{"compound": "BaMg2P2", "space_group": "P-3m1", "method": "r2SCAN", "net magnetization [μB/atom]": 0.0}